Computed values

At the ωB97M-V//ωB97X-D3(BJ) level, the vapour-phase ligand metathesis PtH(CH3)(1,5-C8H12) + AlH3 → PtH2(1,5-C8H12) + AlH2(CH3) (cod: 1,5-cyclooctadiene) (remark: not checked against measurements) shows an enthalpy of reaction at 298 K of -46.4 kJ/mol, a molar Gibbs energy change on reaction at 100 °C and a pressure of 1 bar of -54.8 kJ/mol, a molar Gibbs energy change on reaction at 200 °C and a pressure of 1 bar of -57.0 kJ/mol, a molar Gibbs energy change on reaction at 300 °C and a pressure of 1 bar of -59.1 kJ/mol and a molar Gibbs energy change on reaction at 400 °C and a pressure of 1 bar of -61.2 kJ/mol. At the CCSD(T)//ωB97X-D3(BJ) level, the gas-phase reaction NiCl2 + CH3CH2OH → Ni(CH3CH2O)Cl + HCl (remark: the same calculation in ωB97M-V missed its lab check on transition metals' reaction enthalpies; a large T1 diagnostic) shows an enthalpy of reaction at 298 K of 49.3 kJ/mol. According to r²SCAN-D4//ωB97X-D3(BJ), Al(N(CH3)2)3 + F → Al(CH3NCH2)(N(CH3)2)2 + HF in the gas phase has an enthalpy of reaction at 298 K of -194.7 kJ/mol. At the ωB97M-V//ωB97X-D3(BJ) level, the gas-phase protolysis Ni(CH2CHCH2)2 + PH3 → Ni(CH2CHCH2)(PH2) + CH3CHCH2 (remark: this method missed its lab check on transition metals' reaction enthalpies) shows an enthalpy of reaction at 298 K of 67.4 kJ/mol, a molar Gibbs energy change on reaction at 100 °C and a pressure of 1 bar of 46.5 kJ/mol, a molar Gibbs energy change on reaction at 200 °C and a pressure of 1 bar of 41.1 kJ/mol, a molar Gibbs energy change on reaction at 300 °C and a pressure of 1 bar of 35.7 kJ/mol and a molar Gibbs energy change on reaction at 400 °C and a pressure of 1 bar of 30.4 kJ/mol. At the ωB97M-V//ωB97X-D3(BJ) level, the homogeneous gas reaction Hf(CH3O)4 + NH2 → Hf(CH3O)3(HCHO) + NH3 (abstraction route) (remark: this method missed its lab check on transition metals' reaction enthalpies) shows an enthalpy of reaction at 298 K of -54.9 kJ/mol, a molar Gibbs energy change on reaction at 100 °C and a pressure of 1 bar of -68.2 kJ/mol, a molar Gibbs energy change on reaction at 200 °C and a pressure of 1 bar of -72.1 kJ/mol, a molar Gibbs energy change on reaction at 300 °C and a pressure of 1 bar of -76.1 kJ/mol and a molar Gibbs energy change on reaction at 400 °C and a pressure of 1 bar of -80.2 kJ/mol. At the PBE0-D3(BJ)//ωB97X-D3(BJ) level, the gas-phase protolysis NbH3Cp2 + HCl → NbH2Cp2Cl + H2 (remark: the same calculation in ωB97M-V missed its lab check on transition metals' reaction enthalpies) shows an enthalpy of reaction at 298 K of -64.9 kJ/mol. At the ωB97M-V//ωB97X-D3(BJ) level, the gas-phase ligand exchange Cu(hfac)(vtms) + BH3 → CuH(vtms) + BH2OC(CF3)(CHC(CF3)(O)) (hfac: hexafluoroacetylacetonate, vtms: vinyltrimethylsilane, SiC5H12) (remark: not checked against measurements) shows an enthalpy of reaction at 298 K of 21.2 kJ/mol, a molar Gibbs energy change on reaction at 100 °C and a pressure of 1 bar of 6.5 kJ/mol, a molar Gibbs energy change on reaction at 200 °C and a pressure of 1 bar of 1.6 kJ/mol, a molar Gibbs energy change on reaction at 300 °C and a pressure of 1 bar of -3.5 kJ/mol and a molar Gibbs energy change on reaction at 400 °C and a pressure of 1 bar of -8.7 kJ/mol. According to PBE0-D3(BJ)//ωB97X-D3(BJ), the gas-phase abstraction Rh(EtCp)(chd) + CH3 → Rh(cyclo[C(CH2CH2)CHCHCHCH])(chd) + CH4 (chd: 1,3-cyclohexadiene) (remark: the same calculation in ωB97M-V missed its lab check on transition metals' reaction enthalpies) has an enthalpy of reaction at 298 K of -19.0 kJ/mol. According to PW6B95-D3(BJ)//ωB97X-D3(BJ), the insertion reaction SiH2I2 + GeH2 → GeH2ISiH2I in the gas phase has an enthalpy of reaction at 298 K of -180.8 kJ/mol. At the PW6B95-D3(BJ)//ωB97X-D3(BJ) level, the protonolysis channel of the gas-phase Ti(CH3)Cl3 + (CH3)3CNH2 reaction leading to Ti((CH3)3CNH)(CH3)Cl2 + HCl (remark: the same calculation in ωB97M-V missed its lab check on transition metals' reaction enthalpies) shows an enthalpy of reaction at 298 K of 56.1 kJ/mol. At the PBE0-D3(BJ)//ωB97X-D3(BJ) level, the gas-phase ligand exchange Rh(EtCp)(CO)2 + AlH3 → RhH(CO)2 + AlH2(EtCp) (remark: not checked against measurements) shows an enthalpy of reaction at 298 K of 85.2 kJ/mol. At the PBE0-D3(BJ)//ωB97X-D3(BJ) level, the homogeneous gas reaction NiCl2 + SiCl3 → NiCl + SiCl4 (abstraction route) (remark: the same calculation in ωB97M-V missed its lab check on transition metals' reaction enthalpies) shows an enthalpy of reaction at 298 K of -86.4 kJ/mol. At the r²SCAN-D4//ωB97X-D3(BJ) level, the insertion reaction MoOCl4 + SiHCl → MoO(SiHCl2)Cl3 in the gas phase (remark: the same calculation in ωB97M-V missed its lab check on transition metals' reaction enthalpies) shows an enthalpy of reaction at 298 K of -250.5 kJ/mol. According to r²SCAN-D4//ωB97X-D3(BJ), the gas-phase ligand-exchange reaction ScHBr2 + BH3 → ScH2Br + BH2Br (remark: not checked against measurements) has an enthalpy of reaction at 298 K of 142.5 kJ/mol. According to r²SCAN-D4//ωB97X-D3(BJ), the gas-phase protolysis RuOF4 + HN(CH3)2 → RuO(N(CH3)2)F3 + HF (remark: the same calculation in ωB97M-V missed its lab check on transition metals' reaction enthalpies) has an enthalpy of reaction at 298 K of -104.4 kJ/mol. According to PW6B95-D3(BJ)//ωB97X-D3(BJ), the gas-phase ligand-exchange reaction MoH(O)2Br + SiH4 → MoH2(O)2 + SiH3Br (remark: not checked against measurements) has an enthalpy of reaction at 298 K of 73.8 kJ/mol. At the r²SCAN-D4//ωB97X-D3(BJ) level, the oxidative addition Ru(CO)3(g) + PH3(g) → RuH(PH2)(CO)3(g) (remark: the same calculation in ωB97M-V missed its lab check on transition metals' reaction enthalpies) shows an enthalpy of reaction at 298 K of -174.0 kJ/mol. At the CCSD(T)//ωB97X-D3(BJ) level, the gas-phase ligand exchange Ta(CH3)3Cl2 + GeH4 → TaH(CH3)3Cl + GeH3Cl (remark: not checked against measurements) shows an enthalpy of reaction at 298 K of 121.1 kJ/mol. At the r²SCAN-D4//ωB97X-D3(BJ) level, the gas-phase reaction TiCl2F2 + HF → TiClF3 + HCl (remark: the same calculation in ωB97M-V missed its lab check on transition metals' reaction enthalpies) shows an enthalpy of reaction at 298 K of -28.8 kJ/mol. According to PBE0-D3(BJ)//ωB97X-D3(BJ), the gas-phase ligand-exchange reaction AlH2(C2H5) + BH3 → AlH3 + BH2CH2CH3 (remark: not checked against measurements) has an enthalpy of reaction at 298 K of -23.4 kJ/mol. According to PBE0-D3(BJ)//ωB97X-D3(BJ), the gas-phase addition Mo((CH3)3CN)2Cl2 + SiH4 → Mo((CH3)3CNH)((CH3)3CN)(SiH3)Cl2 (remark: not checked against measurements) has an enthalpy of reaction at 298 K of -18.3 kJ/mol. At the ωB97M-V//ωB97X-D3(BJ) level, the gas-phase reaction Si(CH3)4 + HI → SiI(CH3)3 + CH4 shows an enthalpy of reaction at 298 K of -96.4 kJ/mol, a molar Gibbs energy change on reaction at 100 °C and a pressure of 1 bar of -98.5 kJ/mol, a molar Gibbs energy change on reaction at 200 °C and a pressure of 1 bar of -98.8 kJ/mol, a molar Gibbs energy change on reaction at 300 °C and a pressure of 1 bar of -98.9 kJ/mol and a molar Gibbs energy change on reaction at 400 °C and a pressure of 1 bar of -98.8 kJ/mol. According to r²SCAN-D4//ωB97X-D3(BJ), the gas-phase abstraction Ti(CH3)Cl3 + OH → Ti(CH2)Cl3 + H2O (remark: the same calculation in ωB97M-V missed its lab check on transition metals' reaction enthalpies) has an enthalpy of reaction at 298 K of -80.4 kJ/mol. According to PBE0-D3(BJ)//ωB97X-D3(BJ), the gas-phase protolysis Sc(Me-amd)3 + HCl → Sc(Me-amd)2Cl + HMe-amd (HMe-amd: N,N'-dimethylacetamidine, Me-amd: N,N'-dimethylacetamidinate) (remark: the same calculation in ωB97M-V missed its lab check on transition metals' reaction enthalpies) has an enthalpy of reaction at 298 K of -51.4 kJ/mol. According to r²SCAN-D4//ωB97X-D3(BJ), the formation of Nb(N(CH3)2)4(SiH3) and SiH3N(CH3)2 from Nb(N(CH3)2)5 and Si2H6 in the gas phase (remark: not checked against measurements) has an enthalpy of reaction at 298 K of 12.5 kJ/mol. According to PW6B95-D3(BJ)//ωB97X-D3(BJ), the gas-phase protolysis SiCl(CH3)2(NH2) + NH3 → SiCl(CH3)(NH2)2 + CH4 has an enthalpy of reaction at 298 K of -66.1 kJ/mol. At the ωB97M-V//ωB97X-D3(BJ) level, the gas-phase reaction Hf(NH2)3Cl + NH3 → Hf(NH2)4 + HCl (remark: this method missed its lab check on transition metals' reaction enthalpies) shows an enthalpy of reaction at 298 K of 108.4 kJ/mol, a molar Gibbs energy change on reaction at 100 °C and a pressure of 1 bar of 106.7 kJ/mol, a molar Gibbs energy change on reaction at 200 °C and a pressure of 1 bar of 106.0 kJ/mol, a molar Gibbs energy change on reaction at 300 °C and a pressure of 1 bar of 104.9 kJ/mol and a molar Gibbs energy change on reaction at 400 °C and a pressure of 1 bar of 103.7 kJ/mol. At the rev-vdW-DF2//PBE0-D3(BJ) level, the gas-phase reaction CH2CCHNH2 → CHCCHNH + H2 (remark: not checked against measurements) shows a reaction enthalpy at 298 K of 124.5 kJ/mol. At the PBE0-D3(BJ)//ωB97X-D3(BJ) level, the gas-phase protolysis Nb(OH)2Cl3 + H2O → Nb(OH)3Cl2 + HCl (remark: the same calculation in ωB97M-V missed its lab check on transition metals' reaction enthalpies) shows an enthalpy of reaction at 298 K of 7.8 kJ/mol. According to CCSD(T)//ωB97X-D3(BJ), the gas-phase oxygen transfer IrCp + N2O → IrOCp + N2 (remark: the same calculation in ωB97M-V missed its lab check on transition metals' reaction enthalpies; strong spin-orbit coupling is left out) has an enthalpy of reaction at 298 K of -534.7 kJ/mol. At the CCSD(T)//ωB97X-D3(BJ) level, the gas-phase reaction Si(CH3)3(OCH3) + SiCl(OSiH3)3 → SiCl(CH3)3 + Si(OCH3)(OSiH3)3 (second reactant: a molecular model of a chloride; surface modeled: silica) (remark: not checked against measurements) shows an enthalpy of reaction at 298 K of -24.2 kJ/mol. According to r²SCAN-D4//ωB97X-D3(BJ), the gas-phase protolysis Sc(MeCp)3 + N2H4 → Sc(NH2NH)(MeCp)2 + MeCpH (MeCpH: 1-methylcyclopentadiene) (remark: the same calculation in ωB97M-V missed its lab check on transition metals' reaction enthalpies) has an enthalpy of reaction at 298 K of -28.9 kJ/mol.